DFT results

- C15 ZrCo2: r2SCAN meta-GGA electronic density of states near the Fermi level (within about 0.4 eV) 1.200 states/eV per atom
- PtNi3GeSi3 [R3], Co substituting for Pt, 1 in 4: AM05 electronic density of states near the Fermi level (within about 0.4 eV) 0.392 states/eV per atom
- 9R-BaRuO3 [R-3m], Y substituting for Ba (site 2 of 2), 1 in 6: SOGGA electronic density of states near the Fermi level (within about 0.4 eV) 0.579 states/eV per atom
- La2Cu3Ga6 [P31m, trigonal], neutral Cu-on-Ga antisite defect (CuGa) (3-fold site), calculated in a cell of 33 atoms: HSE06 hybrid DFT electronic density of states near the Fermi level (within about 0.4 eV) 0.426 states/eV per atom